Calculated properties

1. ordered Ba0.75Ca0.25Te (P2/c, No. 13): r2SCAN+rVV10 volume 40.4 Å³ per atom